Computed values

* orthorhombic Li₃NiO₃ [Pnnm]: r2SCAN+U calculated least direct gap 1.87 eV
* monoclinic KO₂ [C2/c]: HSE06 calculated least direct gap 2.67 eV
* theta-Al₂O₃: HSE06 calculated least direct gap 6.88 eV; vs experiment: Al2O3 (α, R-3c): band gap = 8.8 eV (300 K)
* orthorhombic La₂Zr₂O₇ [Cmc2₁]: HSE06 calculated least direct gap 5.34 eV
* tetragonal YAgHg₂F₈ [I4̄m2]: HSE06 calculated least direct gap 2.47 eV
* orthorhombic PdCrO₄ [Cmmm]: HSE06 calculated least direct gap 1.75 eV, calculated band gap with spin-orbit coupling 1.48 eV
* tetragonal MgMnTe₂ [I4̄2d]: HSE06 calculated least direct gap 3.32 eV
* monoclinic Ca₂P₂Se₆ [P2₁/c]: HSE06 calculated least direct gap 3.21 eV